First-principles data

InAl2NAs2 (P3m1, #156), biaxial ε∥ = -1%, (0001) plane | rMS-RPBEl | total energy per atom referenced to zero strain 2.440 meV atom⁻¹ | average of the two in-plane principal stresses (tension taken as positive) -1.776 GPa
Cd2Hg3STe4 (Cm, #8), uniaxial strain ∥ [010]: -2.4% | Stillinger-Weber (force field) | total energy per atom referenced to zero strain 2.898 meV atom⁻¹ | uniaxial stress (tension positive) -1.172 GPa
Ir3Au (R-3m, #166), biaxial ε∥ = -1%, (0001) plane | SevenNet-0 (machine-learned potential) | total energy per atom referenced to zero strain 3.102 meV atom⁻¹ | average of the two in-plane principal stresses (tension taken as positive) -3.275 GPa
Zn4SeS2Te (Cm, #8), uniaxial strain ∥ [100]: +3.6% | r2SCAN+D4 | total energy per atom referenced to zero strain 7.276 meV atom⁻¹ | uniaxial stress (tension positive) 2.938 GPa
scheelite SrWO4 (I4_1/a, #88), uniaxial strain ∥ [110]: +0.75% | GGA-PBEsol | total energy per atom referenced to zero strain 0.234 meV atom⁻¹ | uniaxial stress (tension positive) 0.688 GPa
PtS (P42/mmc), -1.5% uniaxial strain along [100] | CHGNet 0.3.0 (machine-learned potential) | total energy per atom referenced to zero strain 0.220 meV atom⁻¹ | uniaxial stress (tension positive) -0.120 GPa
LiAuH2 (R-3m, #166), uniaxial strain ∥ [0001]: -3% | mBEEF | total energy per atom referenced to zero strain 3.106 meV atom⁻¹ | uniaxial stress (tension positive) -2.893 GPa
Pb2MgSSe2 (Imm2), -0.75% uniaxial strain along [100] | r²SCAN | total energy per atom referenced to zero strain 0.338 meV atom⁻¹ | uniaxial stress (tension positive) -0.568 GPa
Si7C (Pmm2, #25), uniaxial strain ∥ [100]: -2.4% | PET-MAD-S 1.6 (machine-learned potential) | total energy per atom referenced to zero strain 4.578 meV atom⁻¹ | uniaxial stress (tension positive) -3.595 GPa
La3CuSnSe7 (P6_3, #173), biaxial ε∥ = -1.2%, (0001) plane | GGA-PBEsol | total energy per atom referenced to zero strain 1.906 meV atom⁻¹ | average of the two in-plane principal stresses (tension taken as positive) -0.959 GPa
Cu2CdHfSe2Te2 (Fmm2), +1% biaxial strain in the (001) plane | LDA | total energy per atom referenced to zero strain 0.895 meV atom⁻¹ | average of the two in-plane principal stresses (tension taken as positive) 0.586 GPa
ScInS2 (P6_3/mmc, #194), biaxial ε∥ = -1.5%, (0001) plane | r2SCAN+rVV10 | total energy per atom referenced to zero strain 3.890 meV atom⁻¹ | average of the two in-plane principal stresses (tension taken as positive) -1.782 GPa
cubic BAs (F-43m, #216), [110], [001] shear strain component = +3.38% | PET-OMat-S (machine-learned potential) | total energy per atom referenced to zero strain 6.667 meV atom⁻¹ | τ_shear 4.551 GPa
MoPt2-type VPt2, biaxial ε∥ = +2%, (001) plane | PET-MAD-S 1.6 (machine-learned potential) | total energy per atom referenced to zero strain 12.60 meV atom⁻¹ | average of the two in-plane principal stresses (tension taken as positive) 6.898 GPa
SrPdH4 (Immm, #71), [001], [100] shear strain component = +1.5% | GGA-PBEsol | total energy per atom referenced to zero strain 0.102 meV atom⁻¹ | τ_shear 0.185 GPa
CsAcF4 (P4/mmm), +2% uniaxial strain along [001] | PBEsol+SOC | total energy per atom referenced to zero strain 1.661 meV atom⁻¹ | uniaxial stress (tension positive) 1.295 GPa